Simulation summary

Crystal  Symmetry  Theory  Electronic DOS in a window of about ±0.4 eV centered on the Fermi energy [states/eV per atom]
Y₃Ga₈  Immm  r2SCAN  0.268